First-principles data

| Formula | Symmetry | System | Functional | Computed smallest direct gap [eV] |
|---|---|---|---|---|
| YSc2InN4 | I4/mmm | (100) surface, 9.3 Å film | DFT-PBEsol | 0.914 |
| SnCd2F6 | I4/mmm | - | HSE06@PBE | 4.037 |
| trigonal Ga2SeS | P-3m1, no. 164 | two-dimensional (2D) nanosheet, 2 ML | PBE+D3(BJ) | 1.832 |
| monoclinic W2S3Se | P2/m, no. 10 | two-dimensional (2D) nanosheet, 2 ML | DFT-HSE06 | 2.111 |
| hexagonal actinium nitride (AcN) | P63mc, no. 186 | (10-10) surface plane, 3.7 Å thick | DFT-r2SCAN | 0.795 |
| monoclinic Sn3S2Se4 | C2/m, no. 12 | two-dimensional (2D) nanosheet, 2 ML | DFT-r2SCAN | 1.164 |
| rhombohedral LiCuHBr | R3m, no. 160 | - | HSE03 | 3.579 |
| trigonal In2SeS | P-3m1, no. 164 | two-dimensional (2D) nanosheet, 1L | PBE0 | 3.327 |